DFT results

According to DFT (PBEsol), neutral antisite Co on the Ti sublattice (site 2 of 2) in tetragonal ordered TiCoNiGa0.5Al0.5 (P-4m2, tetragonal) (32-site supercell, all Δμ = 0 relative to the elemental phases) has a formation energy of 1.72 eV.
At the SevenNet-0 (machine-learned potential) level, neutral H in an interstitial position in orthorhombic UPd5Al2 (Fmmm, orthorhombic) (32-site supercell, all Δμ = 0 relative to the elemental phases) shows a formation energy of -0.03 eV.
According to r²SCAN+D4, neutral H in an interstitial position in rhombohedral Sr2TeBr2 (R-3m, rhombohedral) (35-site supercell, all Δμ = 0 relative to the elemental phases) has a formation energy of 1.76 eV.
At the DFT (PBEsol) level, neutral antisite Zr on the Zn sublattice in rhombohedral Zr2RuZn3 (R-3m, rhombohedral) (24-site supercell, all Δμ = 0 relative to the elemental phases) shows a formation energy of 0.63 eV.
According to DFT-LDA, neutral O in an interstitial position in tetragonal CaIrCoSi2 (I-4m2, tetragonal) (25-site supercell, all Δμ = 0 relative to the elemental phases) (remark: doubtful: it includes the strain energy of another functional's geometry) has a formation energy of -2.52 eV.
According to HSE06 hybrid DFT, a neutral In interstitial in triclinic ZnInGaSe3Te (P1, triclinic) (35-site supercell, all Δμ = 0 relative to the elemental phases) (remark: doubtful: it includes the strain energy of another functional's geometry) has a formation energy of 2.52 eV.
According to r2SCAN meta-GGA, neutral antisite Al on the Sr sublattice in monoclinic SrAlSiN3 (P2_1, monoclinic) (48-site supercell, all Δμ = 0 relative to the elemental phases) has a formation energy of 2.51 eV.
At the DFT-LDA level, neutral antisite Si on the Sn sublattice in monoclinic SnSi10C (Pm, monoclinic) (72-site supercell, all Δμ = 0 relative to the elemental phases) (remark: doubtful: it includes the strain energy of another functional's geometry) shows a formation energy of -0.39 eV.
According to HSE06 hybrid DFT, a neutral Au vacancy (14-fold site) in CaAu6Ge2 (P4/mmm) (36-atom cell, from the pure elements) (remark: doubtful: it includes the strain energy of another functional's geometry) has a formation energy of 0.60 eV.
According to r2SCAN meta-GGA, a neutral H interstitial in La2Pt4GaAl3 (P-4m2) (40-atom cell, from the pure elements) has a formation energy of 0.03 eV.
At the r²SCAN+SOC level, a neutral Si vacancy (site 3 of 3) in La2Rh3GaSi4 (P-4m2) (30-atom cell, from the pure elements) (remark: doubtful: it includes the strain energy of another functional's geometry) shows a formation energy of 2.19 eV.
According to PET-OMat-S (machine-learned potential), neutral antisite Se on the Te sublattice (site 2 of 3) in triclinic ordered KSbSe0.5Te1.5 (P1, triclinic) (32-site supercell, all Δμ = 0 relative to the elemental phases) has a formation energy of -0.40 eV.
At the DFT-LDA level, neutral antisite Sn on the S sublattice (site 9 of 9) in triclinic TiSn4S9Se (P1, triclinic) (30-site supercell, all Δμ = 0 relative to the elemental phases) (remark: doubtful: it includes the strain energy of another functional's geometry) shows a formation energy of 1.14 eV.
According to r²SCAN+rVV10, the neutral Ti vacancy (site 2 of 3) in monoclinic Ti5Pt3Ni2Ge5 (C2, monoclinic) (30-site supercell, all Δμ = 0 relative to the elemental phases) (remark: doubtful: it includes the strain energy of another functional's geometry) has a formation energy of 4.45 eV.
According to SevenNet-l3i5 (machine-learned potential), neutral antisite Au on the Zn sublattice (site 1 of 3) in tetragonal La2AuZn4Al3 (P-4m2, tetragonal) (30-site supercell, all Δμ = 0 relative to the elemental phases) has a formation energy of -0.74 eV.
According to DFT (PBEsol), the neutral La vacancy in tetragonal La2Ir4AlSn3 (P-4m2, tetragonal) (30-site supercell, all Δμ = 0 relative to the elemental phases) has a formation energy of 4.30 eV.